DFT results

Compound  Space group  System  Method  Remark  Binding energy to the dislocation (positive = attractive) at a Fermi level 0.1 eV above the VBM [eV]  Binding energy to the dislocation (positive = attractive) at a Fermi level 0.98 eV above the VBM [eV]
Si  Fd-3m  Be on Si's site at the 90° Shockley partial, Burgers vector 1/6⟨112⟩, line along ⟨110⟩, glide plane (111), core structure: glide set, with the single-period reconstruction, one defect per 15.4 Å of line  HSE06 on r²SCAN geometries  the same calculation in r2SCAN missed its lab check; the clean core has a lower form, which was corrected for  1.43  0.28